DFT results

formula; case; theory; remark; 2M_S at R = 0.4 Å; 2M_S at R = 2 Å
isolated neutral Co–Kr atom pair; lowest electronic state found, spin-unrestricted; scalar-relativistic LDA; unlike r2SCAN's; 1; 1